Calculated properties

| Formula | Symmetry | Functional | Mean linear thermal expansion (100 K) [ppm/K] | Mean linear thermal expansion (200 K) [ppm/K] | Mean linear thermal expansion (300 K) [ppm/K] | Mean linear thermal expansion (400 K) [ppm/K] | Mean linear thermal expansion (500 K) [ppm/K] | Mean linear thermal expansion (700 K) [ppm/K] |
|---|---|---|---|---|---|---|---|---|
| stannite Cu2CdSnS4 | I-42m | DFT-r2SCAN | 4.4 | 8.3 | 9.5 | 10.0 | 10.3 | 10.5 |
| Tb2FeC4 | Ibam | DFT-r2SCAN | 3.3 | 5.9 | 7.2 | 7.9 | 8.3 | 8.7 |